First-principles data

gaseous RuF(CO)4, name: tetracarbonylfluororuthenium by G0W0@ωB97X-D3(BJ)//ωB97X-D3(BJ) (remark: not checked against measurements) => negative of the energy of occupied level 13 relative to vacuum, counted from the highest, degenerate levels grouped 16.9 eV, negative of the energy of occupied level 14 relative to vacuum, counted from the highest, degenerate levels grouped 17.2 eV, negative of the energy of occupied level 15 relative to vacuum, counted from the highest, degenerate levels grouped 19.7 eV, negative of the energy of occupied level 16 relative to vacuum, counted from the highest, degenerate levels grouped 20.0 eV, negative of the energy of occupied level 17 relative to vacuum, counted from the highest, degenerate levels grouped 32.8 eV, negative of the energy of occupied level 18 relative to vacuum, counted from the highest, degenerate levels grouped 35.7 eV
gaseous Fe(CO)4(PMe3), name: tetracarbonyl(trimethylphosphine)iron by G0W0@ωB97X-D3(BJ)//ωB97X-D3(BJ) (remark: not checked against measurements) => negative of the energy of occupied level 13 relative to vacuum, counted from the highest, degenerate levels grouped 15.8 eV, negative of the energy of occupied level 14 relative to vacuum, counted from the highest, degenerate levels grouped 16.3 eV, negative of the energy of occupied level 15 relative to vacuum, counted from the highest, degenerate levels grouped 18.2 eV, negative of the energy of occupied level 16 relative to vacuum, counted from the highest, degenerate levels grouped 18.6 eV, negative of the energy of occupied level 17 relative to vacuum, counted from the highest, degenerate levels grouped 19.2 eV, negative of the energy of occupied level 18 relative to vacuum, counted from the highest, degenerate levels grouped 23.2 eV